Computed values

Task: estimate the PW91 result for ordered Ni2Ge0.5Si0.5 in P-6m2.
Answer: N(E) within ~0.2 eV of E_F 0.601 states/eV per atom

Task: estimate the HSEsol result for Ge.
Answer: theoretical band gap E_g 0.28 eV

Q: What does LAK give for Ir2Si2Th in P4/nmm?
A: The N(E) within ~0.2 eV of E_F is 0.454 states/eV per atom.

Q: What does DFT (PBEsol) give for Li3N in P6/mmm (+3% biaxial strain in the (10-10) plane) (remark: doubtful)?
A: The lowest zone-centre optic mode frequency (negative when imaginary) is -79.48 1/cm and the ε_∞ (isotropic average) is 6.058.